First-principles data

Q: What does r2SCAN give for AuCuNa<sub>4</sub> (space group I422, tetragonal)?
A: The V/N is 24.1 Å³ per atom.

Q: What does PBE give for AuSc<sub>2</sub>Ge (space group Fm-3m, cubic)?
A: The V/N is 19.5 Å³ per atom.

Task: estimate the r2SCAN result for Zr2RuSi2 (space group P4/mbm).
Answer: V/N 16.6 Å³ per atom

Task: estimate the rev-vdW-DF2 result for BeS (space group P63mc).
Answer: V/N 14.4 Å³ per atom